{"formula": "Al₂PAs", "sg": "R3m", "xc": "PBE", "C13 [GPa]": 37.62, "C33 [GPa]": 148.8, "C44 [GPa]": 38.12, "polycrystalline Poisson's ratio ν (Hill average)": 0.258, "H_V (empirical estimate) [GPa]": 6.509, "longitudinal sound speed in the polycrystalline material [km/s]": 6.650}
{"formula": "Zn₄MgO₅", "sg": "R3m", "xc": "PBEsol+D3(BJ)", "C13 [GPa]": 105.7, "C33 [GPa]": 212.6, "C44 [GPa]": 26.86, "polycrystalline Poisson's ratio ν (Hill average)": 0.398}